DFT results

Sn3Se4 (R-3m)
functional: HSE06
calculated band gap: 0.00 eV

monoclinic Pb2LiK3O6 (C2/m)
functional: HSE06
calculated least direct gap: 2.93 eV
calculated band gap with spin-orbit coupling: 2.83 eV
calculated least direct gap with spin-orbit coupling: 2.93 eV

tetragonal ZnFeMn2 (P4mm)
functional: r2SCAN
absorption of a small sphere in water (400 to 700 nm): 18 μm²/μm³
absorption of a small sphere in water (700 to 1350 nm): 4.3 μm²/μm³

cubic perovskite RbGeI3
functional: r2SCAN+rVV10
nearest neighbours (Ge–I): 2.92 Å
nearest neighbours (Rb–I): 4.13 Å